Simulation summary

Task: estimate the AFQMC on cohesion (against r2SCAN) result for Cu₂GaAlS₄ [I4̄, #82].
Answer: correction by AFQMC to the cohesive energy 0.04 eV per atom

Task: estimate the AFQMC on cohesion (against r2SCAN) result for 4H-silicon carbide [P6₃mc, #186].
Answer: correction by AFQMC to the cohesive energy 0.03 eV per atom

Q: What does AFQMC on cohesion (against r2SCAN) give for Ba₂C₃ [C2/m, #12]?
A: The correction by AFQMC to the cohesive energy is -0.18 eV per atom.

Q: What does AFQMC on cohesion (against r2SCAN) give for ZnBe₃Se₄ [P4̄3m, #215]?
A: The correction by AFQMC to the cohesive energy is -0.02 eV per atom.

Task: estimate the AFQMC on cohesion (against r2SCAN) result for AgScS₂ [I4₁md, #109].
Answer: correction by AFQMC to the cohesive energy -0.02 eV per atom

Q: What does AFQMC on cohesion (against r2SCAN) give for LiBe4N3 [P21]?
A: The correction by AFQMC to the cohesive energy is -0.13 eV per atom.

Q: What does AFQMC on cohesion (against r2SCAN+rVV10) give for MgAlAsTe [P3m1, #156]?
A: The correction by AFQMC to the cohesive energy is -0.11 eV per atom.